hexagonal Sr₅Ga₅Si (P6̄m2) | r2SCAN | volume per atom 26.6 A^3/atom
rhombohedral Li₂CaMgCl₆ (R3) | HSE06 | calculated min. direct gap 7.059 eV | harmonic average of the effective mass of holes over crystal directions 1.237 m_e
cubic Pb₄Po₃Te (Pm3̄m) | r2SCAN | volume per atom 36.5 A^3/atom
orthorhombic ScVO₃ (Pnma), +0.5% uniaxial strain along [010] | HSE06 | volume per atom 10.2 A^3/atom
cubic Ta₂MoOs (Fm3̄m) | HSE06 | calculated band gap Eg 0.00 eV
orthorhombic FePtNi (Amm2) | SevenNet-l3i5 (machine-learned potential) (remark: doubtful: it relaxed to a cell whose proportions differ from the given one's by over 8%; without LO-TO splitting) | highest optical phonon frequency at Γ 262 1/cm
cubic RuAl₂ (Fm3̄m) | MACE-MPA-0 (machine-learned potential) | shear modulus (VRH average) 31.77 GPa | E_Hill 87.83 GPa | elastic constant C11 149.6 GPa | elastic constant C12 111.5 GPa | elastic constant C44 44.79 GPa | Poisson's ratio from the Hill-averaged bulk and shear moduli 0.382
Mg4CdZnS6 (P2/m) | MACE-MPA-0 (machine-learned potential) | volume per atom 18.1 A^3/atom
monoclinic CsRbK₂Cl₄ (P2/m) | HSE06+BSE | median optical excitation energy 8.805 eV
hexagonal NaNbS₂ (P6̄m2), -2% biaxial strain in the (0001) plane | HSE06 | calculated min. direct gap 2.129 eV | harmonic average of the effective mass of holes over crystal directions 0.639 m_e | strain energy per atom 9.962 meV atom⁻¹ | average in-plane stress (σxx + σyy)/2 (tensile > 0) -4.628 GPa
orthorhombic CaSc₂O₄ (Pnma), +3.6% shear strain between [100] and [010] | rigid-ion Morse (force field) | strain energy per atom 3.467 meV atom⁻¹ | τ_shear 2.596 GPa
tetragonal KCu₄S₃ (P4/mmm), -2% biaxial strain in the (001) plane | HSE03 | volume per atom 17.4 A^3/atom